We ran r2SCAN meta-GGA on Li/Si co-substituted wurtzite GaN with cation-site fractions of 12.5% Li and 25% Si (stress-free, one quasi-random Ga30Si12Li6N48 cell) (remark: the same calculation in r2SCAN+rVV10 missed its lab check) and found that its ion-clamped dielectric constant perpendicular to c is 4.97 and its ε∞ (E ∥ c) is 5.14.

We ran r2SCAN+rVV10 on In-substituted wurtzite AlN (8.33% of all cation sites) with neighboring c-plane cation layers filled one by one (stress-free, Al44In4N48 cell) (remark: this method missed its lab check) and found that its ion-clamped dielectric constant perpendicular to c is 4.38 and its ε∞ (E ∥ c) is 4.59.